1. unsupported 6-cation-layer ZrO₂ (110) slab cleaved from the tetragonal P42/nmc phase, planes indexed in a 3.6 × 3.6 × 5.2 Å lattice, strained by -1.5% along both in-plane axes, bare surfaces: r²SCAN+rVV10 (remark: not checked against measurements; it may have no barrier to the lower form; only metastable) average nearest-neighbour bond length in cation plane 1 counted inwards from the surface (mean of upper and lower faces) 2.073 Å, average nearest-neighbour bond length in cation plane 2 counted inwards from the surface (mean of upper and lower faces) 2.147 Å, average nearest-neighbour bond length in cation plane 3 counted inwards from the surface (mean of upper and lower faces) 2.155 Å
2. Ir(cod)Cp adsorbed on Ir(211), cod: 1,5-cyclooctadiene: RPBE//rev-vdW-DF2 (remark: the same calculation in rev-vdW-DF2 missed its lab check) formation energy (against Ir(cod)Cp(g)) 0.07 eV, formation energy relative to Ir(s), CH₄(g) and H₂(g) 16.25 eV
3. fluorinated α-Al2O3(0001), with 10.2 F per nm², reaction Al* + 3 F* + 2 H2(g) → Al vacancy + AlH2F(g) + 2 HF(g) at a top Al atom (originally bonded to 3 F and 3 O), in a rebuilt form of the surface, 1.37 nm² cell: ωB97M-V//r²SCAN+rVV10 (remark: r2SCAN+rVV10 missed its lab check on which materials etch; the starting site has a lower form; the surface has many rebuilt forms, and lower ones may exist) ΔE_overall per atom removed 7.84 eV
4. zinc-blende GaP (F-43m), interstitial Ga, charge +2, spin 1/2, about Td symmetry, nucleus: Ga with 4 P at 2.34 to 2.45 Å, 4.86 Å from the atom with the most spin, mean of 4 alike: r²SCAN on HSE06 geometries (remark: the isotropic part lacks core polarization; in a test radical the isotropic part was over 25% off the all-electron value) ⁶⁹Ga isotropic hyperfine coupling 176 MHz, ⁶⁹Ga anisotropic hyperfine parameter b (A∥ = a + 2b) 17.8 MHz
5. indium phosphide (F4̄3m, cubic), sheared along [100] on (001), cell otherwise free to relax: r²SCAN (remark: on a k-mesh that may miss the band edges; past the peak, where the crystal may have given way) computed E_gap (shear strain = 30.6%) 0.00 eV
6. amorphous In-Ga-Zn-O (In:Ga:Zn = 5:1:6), O atom (bonded to 3 In and 1 Zn at 2.06 to 2.20 Å), sample 2, generated by quenching, no defect introduced: r²SCAN (remark: such values missed their lab check; a learned potential made the glass) ¹⁷O NMR quadrupolar coupling parameter C_Q -1.94 MHz, EFG asymmetry parameter η 0.55
7. amorphous In-Ga-Zn-O (In:Ga:Zn = 1:4:1), Ga atom (bonded to 4 O at 1.80 to 1.94 Å), sample 2, generated by quenching, no defect introduced: LAK on r²SCAN geometries (remark: such values missed their lab check; a learned potential made the glass; the sign means little, as η is near 1) ⁷¹Ga quadrupolar coupling constant C_Q 22.9 MHz
8. amorphous Si3N4 with 4.3 NH2 and 4.3 NH per nm², tricarbonyl(1,3-cyclohexadiene)ruthenium adsorbed on a full inhibitor layer of butanal (bound by butanal → C4H8O*; 0.9 per nm²), 1.16 nm² cell, gas at 10 Pa: transition-state theory on HSE06-D3(BJ)//r²SCAN+rVV10 (remark: not checked against measurements; one patch of a glass that a learned potential made; the slab has a lower form; with estimated vibrations) log10(equilibrium coverage) of the molecularly adsorbed species at 250 °C, as a fraction of sites and with reactions neglected -6.3
9. ZrCl₄/Ni(111), clean surface, molecular adsorption, coverage 1.20 nm⁻²: r²SCAN+rVV10 net charge of the adsorbed species by Bader partitioning -0.51 e, work function shift upon adsorption -0.30 eV, magnitude of the net Hirshfeld spin moment on the adsorbate 0.04 Bohr magnetons
10. Si(OH)₂(OSiH₃)(CH₂CH₃)(aq) + H₃PO₄(aq) → Si(OH)₂(CH₂CH₃)(OP(O)(OH)₂)(aq) + SiH₃(OH)(aq), 1 M undissociated species in pure water, implicit solvent only: r²SCAN-D4/SMD//B3LYP-D4 (remark: checked against only a few measurements) G(products) − G(reactants) at 25 °C 7.1 kJ/mol
11. interstitial metal atom, In, in a-SiN:H with hydrogen concentration of 20 at.%, midgap Fermi level: r²SCAN (remark: not checked against measurements; the glass is a bond-switching model; the guest binds to a flaw of the glass in some cells) preferred charge state 1 e
12. free-standing (010) slab of polar orthorhombic (Pca21) Hf₀.₅Zr₀.₅O₂ with 7 cation layers, P ∥ c, alternating Hf/Zr planes, unpassivated: PBEsol in Quantum ESPRESSO on r²SCAN+rVV10 geometries (remark: not checked against measurements) E_surf (mean of both faces) 1.9 J m-2